Cr solute atom at the Σ3 (112) symmetric tilt grain boundary about [1-10] in fcc Cu, one solute per 0.63 nm² of boundary area by GGA-PBEsol (remark: only its sign in r2SCAN was checked against measurements) → Rice-Wang change in cleavage work per impurity atom (negative when embrittling), impurity left in place on cleavage 0.15 eV